formula & symmetry & functional & mean atomic volume [Å³ per atom] \\
\hline
MgGe$_3$Te$_4$ & Pm-3m & r²SCAN+rVV10 & 26.1 \\
Sn$_2$GeRuS$_4$ & P1 & r²SCAN & 22.2 \\
Ta5IrSi2 & I4/mcm & r²SCAN & 16.2 \\
LiNiAl$_2$ & Fm-3m & r²SCAN & 12.4 \\
Sr$_3$La$_2$Ge$_2$S$_4$ & R-3m & r²SCAN+rVV10 & 26.0 \\
BiSnTe$_3$ & R-3 & r²SCAN+rVV10 & 35.8 \\
ZnTaNbO$_6$ & P1 & HSE & 13.2 \\
Ba$_4$SrZnW$_2$O$_{12}$ & R-3 & r²SCAN+U & 14.8 \\
HfGeS$_4$ & Pnma & HSEsol & 27.5 \\
Ba4CaTiNb2O12 & Cm & r²SCAN & 14.3 \\
Ca$_2$Al$_3$C$_4$ & C2/m & r²SCAN & 13.3 \\
osmium digermanide & C2/m & r²SCAN & 15.7 \\
Ni3CuGe2 & P6/mmm & GGA-PBEsol & 13.4 \\
BONH$_2$ & P2$_1$2$_1$2$_1$ & r²SCAN & 6.1 \\
K3O & P63/mcm & r²SCAN+rVV10 & 45.9 \\
ordered Ba$_{0.5}$Ca$_{0.5}$In$_2$AsP & P-3m1 & r²SCAN+rVV10 & 27.1 \\